DFT results

At the HSE06 level, the (100) surface of BeGeN2 in Pna21 (12.9 Å film) shows a surface energy γ of 2.2 J/m².
According to HISS, the (111) surface of Cs2NpBr6 in Fm-3m (12.7 Å film) has a calculated band gap of 4.1 eV.